Calculated properties

The point defect As_Sb in BiSbTe3 (P2/m, #10) (ordered alloy, at the chemical-potential limit that minimizes the defect formation energy, μ_As = -0.01 eV and μ_Sb = -0.33 eV referenced to the elements) was studied in r2SCAN+rVV10 with HSE06 band edges (remark: an unsure finite-size correction; not checked against measurements), where its formation energy in the 0 charge state with the Fermi level at the valence band maximum equals 0.19 eV and its formation energy with the Fermi level at midgap equals 0.19 eV.

Within a mean-field microkinetic model on optB88-vdW//rev-vdW-DF2 (worse than guessing on published processes), thermal ALD of Pt on Pt(111) from Pt(MeCp)(CH3)3, then HCOOH (doses: 10 Pa for 2 s then 100 Pa for 10 s, with 5 s purges) (remark: this model missed its lab check; the model has no sink for the precursor's carbon, so any that stays limits growth; no growth of Pt, with solid C favoured; that may be false, as this functional puts deposition too far uphill) is found to have a net areal density of Pt atoms added per cycle at 100 °C of 0.0091 atoms/nm², a net areal density of Pt atoms added per cycle at 200 °C of 0.00 atoms/nm², a net areal density of Pt atoms added per cycle at 300 °C of 0.00 atoms/nm² and a net areal density of Pt atoms added per cycle at 400 °C of 0.00 atoms/nm².